At the DFT (PBEsol) level, In2GaAlSb4 (space group R3m) shows an energy of formation of -0.1 eV per atom.
According to PBE+U, LiCoPbO4 (space group Imma) has an energy of formation of -1.5 eV per atom.